DFT results

Q: What does DFT-PBEsol give for the (100) surface plane of CuAl6 in No. 12 (5.6 Å slab)?
A: The surface energy γ is 1.1 J/m2.

Task: estimate the PET-OMat-S (machine-learned potential) result for the (010) surface plane of MgCdZn2O4 in No. 38 (8.0 Å slab).
Answer: surface energy γ 1.8 J/m2

Task: estimate the revPBE result for the (110) surface plane of B2 RuTi in No. 221 (10.9 Å slab) (remark: doubtful: it includes the strain energy of another functional's geometry).
Answer: surface energy γ 2.5 J/m2

Task: estimate the rigid-ion Morse (force field) result for the (110) surface plane of thortveitite-type Sc2Si2O7 (10.2 Å slab).
Answer: surface energy γ 1.2 J/m2

Q: What does DFT-PBEsol give for the (001) surface of Mg2ZnSi2 in P2/c (10.0 Å film)?
A: The surface energy γ is 0.8 J/m2.

Task: estimate the revTPSS result for the (0001) surface of Rh2O3 in R-3c (9.4 Å film) (remark: doubtful: it includes the strain energy of another functional's geometry).
Answer: surface energy γ 1.5 J/m2

Q: What does MACE-MPA-0 (machine-learned potential) give for the (100) surface plane of HfZrSe4 in No. 119 (10.5 Å slab)?
A: The surface energy γ is 0.1 J/m2.

Q: What does PET-MAD-S 1.6 (machine-learned potential) give for the (100) surface plane of CsPbBr3 in No. 140 (4.0 Å slab)?
A: The surface energy γ is 0.2 J/m2.